Calculated properties

- cyclo[CH2CH2CH2CH2CH2](ads) → cyclo[CH2CH2CH2CH2CH](ads) + H(ads) on the Al-terminated (001) surface of θ-CuAl2: RPBE//rev-vdW-DF2 (remark: not checked against measurements) reaction energy (each species adsorbed separately) 0.40 eV
- the reaction RhCl(PF3)2* + Al(CH3)2* → Al(CH3)2Cl* + Rh(PF3)2* on Rh(211): harmonic transition-state theory on optB88-vdW//rev-vdW-DF2 (remark: the same calculation in rev-vdW-DF2 missed its lab check on barriers; a bond is so stretched that an adsorbate may be little more than its pieces; the barrier may be far too high, as the path may not begin at the reactant's lowest pose; only an estimate, as no saddle converged) log10 of the forward rate constant in s⁻¹ (200 °C, per site at unit coverages) 5.3, log10 of the forward rate constant in s⁻¹ (300 °C, per site at unit coverages) 6.6, log10 of the forward rate constant in s⁻¹ (400 °C, per site at unit coverages) 7.6